Computed values

We ran r2SCAN meta-GGA on Cu2 K1 Se4 V1 (Ama2) and found that its K 3p orbital occupancy per atom is 6.0, its VBM-referenced center of mass of the occupied K 3p partial DOS is -14.28 eV, its Cu 3d orbital occupancy per atom is 9.7, its VBM-referenced center of mass of the occupied Cu 3d partial DOS is -2.48 eV, its V 3d orbital occupancy per atom is 3.9 and its VBM-referenced center of mass of the occupied V 3d partial DOS is -2.57 eV.